At the DFT-LDA level, C15 CaNi2 (Fd-3m) (+2.4% biaxial strain in the (001) plane) shows a volume of 14.4 Å³/atom.